DFT results

## film of Ca₃SiO(110) on Pb₃O₄(110)
r2SCAN+rVV10 results
work of separation W_sep: 1.77 J m-2
shortest interfacial contact distance: 1.68 Å
interface dipole Δ: -1.18 eV